Calculated properties

Within r2SCAN+rVV10, a parallel bilayer of CdI2-type ZnBr2 with its upper layer shifted 5/6 of the cell's long diagonal from AbC CaB stacking (site labels read bottom to top with capitals for anions, AbC AbC stacking at 1/3) (remark: not checked against measurements) is found to have a ΔE relative to AbC AbC stacking of 33.19 meV per unit cell and a van der Waals gap (distance between facing atomic planes) of 3.620 Å.

Within r2SCAN+rVV10, an upper-layer-shifted PtSSe/PtSe2 bilayer, 5/12 of the long diagonal from AbC CaB, with PtSSe on top ordered Se-Pt-S from the bottom (upper-case anion and lower-case cation sites, lettered from below, strained to a common lattice, AbC AbC located at 1/3) (remark: not checked against measurements) is found to have a ΔE relative to AbC AbC stacking of 13.92 meV per unit cell, a van der Waals gap (distance between facing atomic planes) of 3.111 Å and an electrostatic potential step Δφ across the slab (vacuum above minus below) of -708.7 mV.

Within r2SCAN+rVV10, a bilayer of HfSSe (Se-Hf-S from the bottom) on HfS2 midway between AbC AbC and AbC BcA stacking (sites lettered from the bottom, anions in capitals, strained to a common lattice) (remark: not checked against measurements) is found to have a ΔE relative to AbC AbC stacking of 23.24 meV per unit cell, a van der Waals gap (distance between facing atomic planes) of 3.236 Å and an electrostatic potential step Δφ across the slab (vacuum above minus below) of 41.1 mV.

Within optB86b-vdW, a parallel bilayer of CdI2-type ZnCl2 on HfS2 in AbC BcA stacking (sites lettered from the bottom, anions in capitals, strained to a common lattice) (remark: not checked against measurements) is found to have a ΔE relative to AbC AbC stacking of 9.64 meV per unit cell, a van der Waals gap (distance between facing atomic planes) of 3.103 Å, an electrostatic potential step Δφ across the slab (vacuum above minus below) of 48.2 mV, an interlayer shear mode of rigid layers of 13.7 cm-1 and a rigid-layer LBM frequency of 34.1 cm-1.

Within optB86b-vdW, SnSSe (S/Sn/Se, bottom to top) atop monolayer PtSe2, AbC CaB stacking (site letters run upward, cations lowercase and anions uppercase, layers constrained to equal in-plane lattice constants) (remark: not checked against measurements; sensitive to the choice of valence shells) is found to have a ΔE relative to AbC AbC stacking of 116.16 meV per unit cell and a van der Waals gap (distance between facing atomic planes) of 3.686 Å.

Within r2SCAN+rVV10, a parallel bilayer of CdI2-type ZnCl2 on PtS2 with its upper layer shifted 5/6 of the cell's long diagonal from AbC CaB stacking (upper-case anion and lower-case cation sites, lettered from below, strained to a common lattice, AbC AbC located at 1/3) (remark: not checked against measurements) is found to have a ΔE relative to AbC AbC stacking of 35.97 meV per unit cell, a van der Waals gap (distance between facing atomic planes) of 3.456 Å and an electrostatic potential step Δφ across the slab (vacuum above minus below) of 89.5 mV.

Within rev-vdW-DF2, a bilayer of BiTeBr (Te-Bi-Br from the bottom) in AbC CaB stacking (sites lettered from the bottom, anions in capitals) (remark: not checked against measurements; sensitive to the choice of valence shells) is found to have a ΔE relative to AbC AbC stacking of 90.11 meV per unit cell and a van der Waals gap (distance between facing atomic planes) of 3.843 Å.

Within DFT (LDA), SnSSe (S/Sn/Se, bottom to top) atop monolayer HfSe2, AbC CaB stacking (site letters run upward, cations lowercase and anions uppercase, layers constrained to equal in-plane lattice constants) (remark: not checked against measurements; rough, as the gap is nearly or fully closed) is found to have a ΔE relative to AbC AbC stacking of 91.85 meV per unit cell, a van der Waals gap (distance between facing atomic planes) of 3.547 Å and an electrostatic potential step Δφ across the slab (vacuum above minus below) of 276.0 mV.

Within HSE06-D3(BJ) on r2SCAN+rVV10 geometries, a bilayer of HfSSe (S-Hf-Se from the bottom) midway between AbC AbC and AbC BcA stacking (site letters run upward through the stack, cations lowercase and anions uppercase) (remark: not checked against measurements; sensitive to the layer spacing, which this method didn't relax) is found to have a ΔE relative to AbC AbC stacking of 37.52 meV per unit cell.

a bilayer of SnSSe (S-Sn-Se from the bottom) in AbC BcA stacking (site letters run upward through the stack, cations lowercase and anions uppercase) was studied in r2SCAN+rVV10 (remark: not checked against measurements), where its ΔE relative to AbC AbC stacking equals 12.70 meV per unit cell, its electrostatic potential step Δφ across the slab (vacuum above minus below) equals 574.9 mV and its sheet density of electrons donated by the lower layer to the upper layer equals 0.94 ×10¹² cm⁻².

a parallel bilayer of CdI2-type CaBr2 in AbC CaB stacking (site letters run upward through the stack, cations lowercase and anions uppercase) was studied in HSE06-D3(BJ) on r2SCAN+rVV10 geometries (remark: not checked against measurements; sensitive to the layer spacing, which this method didn't relax), where its ΔE relative to AbC AbC stacking equals 91.41 meV per unit cell.

a parallel bilayer of CdI2-type ZnBr2 on SnSe2 midway between AbC AbC and AbC BcA stacking (site letters run upward, cations lowercase and anions uppercase, layers constrained to equal in-plane lattice constants) was studied in DFT (LDA) (remark: not checked against measurements), where its ΔE relative to AbC AbC stacking equals 17.75 meV per unit cell, its van der Waals gap (distance between facing atomic planes) equals 3.205 Å and its electrostatic potential step Δφ across the slab (vacuum above minus below) equals 116.0 mV.

SnSSe (S/Sn/Se, bottom to top) atop monolayer ZrSe2, AbC CaB stacking (site letters run upward, cations lowercase and anions uppercase, layers constrained to equal in-plane lattice constants) was studied in DFT (LDA) (remark: not checked against measurements; rough, as the gap is nearly or fully closed), where its ΔE relative to AbC AbC stacking equals 100.24 meV per unit cell, its van der Waals gap (distance between facing atomic planes) equals 3.513 Å and its electrostatic potential step Δφ across the slab (vacuum above minus below) equals 311.5 mV.